The (Si_Hf–Mg_Hf) defect complex in ferroelectric orthorhombic HfO2 (charge -1, spin 1/2, about C1 symmetry, nucleus: Hf with 7 O at 2.03 to 2.44 Å, 2.44 Å from the atom with the most spin) was studied in hybrid DFT (HSE06) (remark: this charge is never the stable one; the electron may be partly the host's own; the isotropic part lacks core polarization), where its ¹⁷⁷Hf isotropic hyperfine parameter a_iso equals -5.16 MHz and its dipolar ¹⁷⁷Hf hyperfine coupling constant T (A∥ = a_iso + 2T) equals -0.13 MHz.